| Crystal | Space group | Method | Density [g/cm³] | Energy above competing phases [meV/atom] | Cohesive energy [eV/atom] |
|---|---|---|---|---|---|
| In₂WO₆ | P321 | r2SCAN+rVV10 | 7.74 | 6 | 5.52 |